DFT results

revPBE run on AsGe3P2, 2D form finished: calculated bandgap energy = 1.6 eV
DFT (PBEsol) run on ordered Ge0.25Si0.75 (C2/m, no. 12), germanium-site gallium, 1 in 8 finished: a = 12.90 Å, b = 3.882 Å, c-axis length = 6.741 Å, ΔV_atom/V_atom = 0.121 %